DFT results

* Al4Ge3O24Sb4Si [Pmm2]: r2SCAN+rVV10 density-of-states mass of the holes 1.45 mₑ, electrons' least distance to the next band, among the states near their edge 1.61 eV, electrons' distance to the next band at their edge 1.74 eV, holes' least distance to the next band, among the states near their edge 0.45 eV, hole mass in the lightest direction 1.31 mₑ, hole mass in the heaviest direction 2.06 mₑ
* IrNbO32Sr16Ti6 [P-1]: r²SCAN density-of-states mass of the holes 8.46 mₑ, holes' distance to the next band at their edge 0.07 eV, holes' least distance to the next band, among the states near their edge 0.04 eV, distance from the holes' edge to the other spin's 0.00 eV